Computed values

Formula & Space group & System & Method & Remark & Result \\
\hline
additional Mo atom in phosphosilicate glass (PSG) containing one P atom for every eight Si atoms & - & Fermi level at mid-gap & DD-PBE0 on r2SCAN geometries & not checked against measurements; the glass is a bond-switching model; no lower charge was tried & most stable charge state 2 e \\
Ca atom inserted into amorphous InGaZnO$_{4}$ & - & Fermi level at mid-gap & DD-PBE0 on r2SCAN geometries & not checked against measurements; a learned potential made the glass & most stable charge state 2 e \\
extra Cu atom in densified amorphous SiO$_{2}$ & - & Fermi level at mid-gap & r2SCAN+rVV10 on r2SCAN geometries & not checked against measurements; the glass is a bond-switching model & most stable charge state 1 e \\
Mg atom inserted into amorphous LaAlO$_{3}$ & - & Fermi level at mid-gap & r2SCAN+rVV10 on r2SCAN geometries & not checked against measurements; a learned potential made the glass & most stable charge state 2 e \\
K atom inserted into amorphous Nb$_{2}$O$_{5}$ & - & Fermi level at mid-gap & r2SCAN+rVV10 on r2SCAN geometries & not checked against measurements; a learned potential made the glass & most stable charge state 1 e \\
extra In atom in amorphous SiOₓ with x = 1.5 & - & Fermi level at mid-gap & HSE06 on r2SCAN geometries & not checked against measurements; the glass is a bond-switching model & most stable charge state 1 e \\
La atom inserted into amorphous Si$_{3}$N$_{4}$ & - & Fermi level at mid-gap & PBEsol on r2SCAN geometries & not checked against measurements; a learned potential made the glass; the guest binds to a flaw of the glass in some cells & most stable charge state 1 e \\
an extra K atom in organosilicate glass (SiCOH) with two methyl groups to three Si & - & Fermi level at mid-gap & r2SCAN+rVV10 on r2SCAN geometries & not checked against measurements; the glass is a bond-switching model & most stable charge state 1 e \\
GaAs & F$\bar{4}$3m & Ga vacancy at the Ga-core 90° Shockley partial, Burgers vector 1/6⟨112⟩, line along ⟨110⟩, glide plane (111), core structure: glide set, with the double-period reconstruction, one defect per 16.0 Å of line & HSE06 on r2SCAN geometries & not checked against measurements & most stable charge state (at the core, Fermi level at mid-gap) 1 e; most stable charge state (in the bulk, Fermi level at mid-gap) -2 e; transition level above the bulk valence band (+3/+1, in the bulk) 0.19 eV; transition level above the bulk valence band (+1/-2, in the bulk) 0.51 eV; transition level above the bulk valence band (-2/-3, in the bulk) 0.71 eV \\
an extra Cu atom in amorphous HfSiO4 & - & Fermi level at mid-gap & DD-PBE0 on r2SCAN geometries & not checked against measurements; a learned potential made the glass & most stable charge state 1 e \\
an extra Rb atom in amorphous Si3N4 & - & Fermi level at mid-gap & PBEsol on r2SCAN geometries & not checked against measurements; a learned potential made the glass; the guest binds to a flaw of the glass in some cells & most stable charge state 1 e \\
Ba atom inserted into amorphous Si$_{3}$N$_{4}$ & - & Fermi level at mid-gap & PBEsol on r2SCAN geometries & not checked against measurements; a learned potential made the glass; no lower charge was tried; the guest binds to a flaw of the glass in some cells; this method may prefer other sites & most stable charge state 0.00 e \\
K atom inserted into amorphous Zr$_{2}$Al$_{2}$O$_{7}$ & - & Fermi level at mid-gap & HSE06 on r2SCAN geometries & not checked against measurements; a learned potential made the glass & most stable charge state 1 e \\
La atom inserted into amorphous SiO$_{2}$ & - & Fermi level at mid-gap & HSE06 on r2SCAN geometries & not checked against measurements; a learned potential made the glass & most stable charge state 1 e \\
Cu atom inserted into amorphous Zr$_{2}$Al$_{2}$O$_{7}$ & - & Fermi level at mid-gap & HSE06 on r2SCAN geometries & not checked against measurements; a learned potential made the glass & most stable charge state 1 e \\
interstitial metal atom, Sn, in a-SiN:H with hydrogen concentration of 20 at.% & - & Fermi level at mid-gap & r2SCAN+rVV10 on r2SCAN geometries & not checked against measurements; the glass is a bond-switching model; no lower charge was tried; the guest binds to a flaw of the glass in some cells & most stable charge state 0.00 e \\
excess Li atom in borophosphosilicate glass with B/Si = 3/14 and P/Si = 2/14 & - & Fermi level at mid-gap & DD-PBE0 on r2SCAN geometries & not checked against measurements; the glass is a bond-switching model & most stable charge state 1 e \\
Ga atom inserted into amorphous AlN & - & Fermi level at mid-gap & DD-PBE0 on r2SCAN geometries & not checked against measurements; a learned potential made the glass & most stable charge state 1 e \\
an extra Co atom in borosilicate glass with four B to 15 Si & - & Fermi level at mid-gap & r2SCAN+rVV10 on r2SCAN geometries & not checked against measurements; the glass is a bond-switching model & most stable charge state 1 e \\
Ni_i in CDO (SiCOH), CH3/Si = 2/3 & - & Fermi level at mid-gap & PBEsol on r2SCAN geometries & not checked against measurements; the glass is a bond-switching model; a higher charge may be more stable & most stable charge state 0.00 e \\
one Mo interstitial in porous carbon-doped oxide (SiCOH) with a methyl-to-Si ratio of 2/3 & - & Fermi level at mid-gap & r2SCAN+rVV10 on r2SCAN geometries & not checked against measurements; the glass is a bond-switching model; a higher charge may be more stable & most stable charge state 1 e \\
Cs atom inserted into amorphous InGaZnO$_{4}$ & - & Fermi level at mid-gap & PBEsol on r2SCAN geometries & not checked against measurements; a learned potential made the glass & most stable charge state 1 e \\
extra Cu atom in organosilicate glass (SiCOH) with one methyl group to three Si & - & Fermi level at mid-gap & DD-PBE0 on r2SCAN geometries & not checked against measurements; the glass is a bond-switching model & most stable charge state 1 e \\
extra Zn atom in organosilicate glass (SiCOH) with one methyl group to three Si & - & Fermi level at mid-gap & r2SCAN+rVV10 on r2SCAN geometries & not checked against measurements; the glass is a bond-switching model; no lower charge was tried & most stable charge state 0.00 e \\
an extra Cu atom in amorphous SiOCN with 11% H & - & Fermi level at mid-gap & HSE06 on r2SCAN geometries & not checked against measurements; the glass is a bond-switching model & most stable charge state 1 e \\
extra Ga atom in amorphous SiOₓ with x = 1.5 & - & Fermi level at mid-gap & HSE06 on r2SCAN geometries & not checked against measurements; the glass is a bond-switching model & most stable charge state 1 e \\
Cu atom inserted into amorphous SnO$_{2}$ & - & Fermi level at mid-gap & r2SCAN+rVV10 on r2SCAN geometries & not checked against measurements; a learned potential made the glass & most stable charge state 2 e \\
La atom inserted into amorphous TiO$_{2}$ & - & Fermi level at mid-gap & r2SCAN & not checked against measurements; a learned potential made the glass & most stable charge state 3 e \\
additional Li atom in phosphosilicate glass (PSG) containing one P atom for every eight Si atoms & - & Fermi level at mid-gap & HSE06 on r2SCAN geometries & not checked against measurements; the glass is a bond-switching model & most stable charge state 1 e \\
K atom inserted into amorphous Si$_{3}$N$_{4}$ & - & Fermi level at mid-gap & DD-PBE0 on r2SCAN geometries & not checked against measurements; a learned potential made the glass; the guest binds to a flaw of the glass in some cells & most stable charge state 1 e \\
Si & Fd$\bar{3}$m & B_Si at the 90° Shockley partial, Burgers vector 1/6⟨112⟩, line along ⟨110⟩, glide plane (111), core structure: glide set, with the double-period reconstruction, one defect per 15.4 Å of line & HSE06 on r2SCAN geometries & not checked against measurements & most stable charge state (at the core, Fermi level at mid-gap) -1 e; most stable charge state (in the bulk, Fermi level at mid-gap) -1 e \\
Ge atom inserted into amorphous SiO$_{2}$ & - & Fermi level at mid-gap & DD-PBE0 on r2SCAN geometries & not checked against measurements; a learned potential made the glass; no lower charge was tried & most stable charge state 1 e \\